A free-standing 2D crystal of Mg3Br4Cl2 was studied in HSE06 (remark: doubtful: it includes the strain energy of another functional's geometry), where its E_mix (reference: MgCl2 and MgBr2 sheets of the same type) equals 2.577 meV/atom.